hydroxyl-covered wurtzite-type ZnO(0001) bearing 5.6 bridge-bonded OH groups per square nanometer, O atom (in C4H10AlO; bonded to C and Al, and to Zn of the surface) of the adsorbed product of the step O-H* + AlMe2(OiPr) → O-AlMe(OiPr)* + CH4, coverage 0.92 per nm² by HSE06 ΔSCF on r2SCAN+rVV10 geometries (remark: not checked against measurements; the slab has an unscreened polarization field; the product may have lower forms) → O 1s CLS vs. the central O of C–O–Al in gaseous Me2AlOiPr -2.05 eV
monoclinic HfO2(001) slab contacted on both sides by TiN(111), O atom (bonded to 2 Hf at 2.15 to 2.17 Å and 3 Ti at 2.15 to 2.42 Å; 3.1 Å from the defect's centre; 1.4 Å outside the electrode's outer plane) at interstitial N (1.4 Å outside the electrode's outer plane) in a stack by r2SCAN ΔSCF (remark: atoms' shifts narrowly missed their lab check; one small model of the interface) → O 1s CLS vs. the same atom with the defect absent 0.13 eV
aluminum arsenide AlAs, Al vacancy defect adjacent to a substitutional O impurity at the As site, charge -2, atom: O with 3 Al at 1.91 Å, part of the defect by r2SCAN ΔSCF (remark: such values missed their lab check; one k-point can split like atoms by about 0.3 eV) → O 1s core-level shift with respect to O_As in the +1 charge state -0.82 eV, initial-state O 1s binding-energy shift with respect to the O_As defect with charge +1 -0.92 eV, final-state contribution to the O 1s core-level shift relative to O on the As site in charge state +1 0.10 eV
Al2O3 on Si(001), O atom (bonded to 2 Al at 1.69 to 1.71 Å with an angle of 121°; 3.2 Å from the defect's centre; 2.4 Å into the amorphous Al2O3 from the interface) at a Si dangling bond (backed by two Si and one O) (charge 0; spin moment 1 μB; 0.6 Å into the Si from the interface) in a stack by r2SCAN ΔSCF on HSE06 geometries (remark: atoms' shifts narrowly missed their lab check; one small model of the interface; the mean of any spin-split line) → O 1s CLS vs. the same atom with the defect absent -0.09 eV